compound & space group & system & method & remark & result \\
\hline
the (31-43) twin boundary in WC-type TaN & - & - & GGA-PBEsol & not checked against measurements; a lower structure may exist & work of separation of the interface 3.64 J/m2 \\
InGaZnO$_4$ & P2/m, no. 10 & $\mathrm{H_{i}}$-$\mathrm{O_{i}}$ associate, ordered-cation model, ground-state structure for each q & HSE & not checked against measurements & defect relaxation volume in charge state +1 at E$_F$ = E$_{VBM}$ 15.9 Å^3; relaxation volume at charge +1, Fermi level at the bottom of the conduction band 19.6 Å^3; sensitivity of the defect formation energy to biaxial tensile strain in the (001) plane, charge state +1, electron chemical potential at the VBM 4 meV/%; strain coefficient of the formation energy for uniaxial stress along [100], tension positive, charge state q = +1, E$_F$ = VBM -38 meV/% \\
perovskite SrTiO$_3$:Ca (7 Ca_Sr per 8 f.u.) & - & one quasi-random cell, stress-free, space group Pm & GGA-PBEsol & not checked against measurements & lowest optical phonon frequency at q = 0 (40-atom cell, no non-analytic correction) 50 cm-1; maximum optical phonon frequency at Γ (40-atom cell, LO–TO splitting neglected) 801 cm-1 \\
AlMe2Cl adsorbed on bare NiSi(010), in the setting Pnma, whose b is the shortest axis & - & coverage 0.89 per nm², intact & r2SCAN+rVV10 & not checked against measurements; the thin slab distorts; counts from the monomer, though the vapour can be largely dimers; the surface is metastable, as it has a lower form; at best metastable, as a reacted form is lower in r2SCAN+rVV10 & E$_{slab}$+ads − E$_{slab}$ − E$_{ads}$,free -1.90 eV \\